(010)-oriented Au3Sb2 surface [Pbam], slab thickness = 16.8 Å
functional: r2SCAN meta-GGA
remark: doubtful
electronic DOS in a window of about ±0.2 eV centered on the Fermi energy: 0.383 states/eV per atom

Rb3As2 [C2/c]
functional: GGA-PBEsol
electronic DOS in a window of about ±0.2 eV centered on the Fermi energy: 1.065 states/eV per atom
G_Hill: 7.16 GPa
aggregate Young's modulus Y (VRH): 18.65 GPa
ν_VRH: 0.302
polycrystalline longitudinal sound velocity: 2.582 km/s
S-wave velocity of the polycrystalline material: 1.375 km/s

(110)-oriented Ta2VW3 surface [P4/mmm], slab thickness = 8.9 Å
functional: mBEEF
electronic DOS in a window of about ±0.2 eV centered on the Fermi energy: 0.885 states/eV per atom

Ir3Rh2 [I4/mmm]
functional: HSE06 hybrid DFT
electronic DOS in a window of about ±0.2 eV centered on the Fermi energy: 0.830 states/eV per atom